Simulation summary

| Formula | Space group | Case | Theory | ΔE_sub [eV] |
|---|---|---|---|---|
| rubidium gold chloride Rb2AuCl | R-3m | S on the Cl site, 1 out of 7 | DFT-HSE06 | 3.23 |
| hafnium sulfide HfS3 | P2_1/m | Lu on the Hf site, 1 out of 8 | PET-OMat-S+D3(BJ) (machine-learned potential) | 0.11 |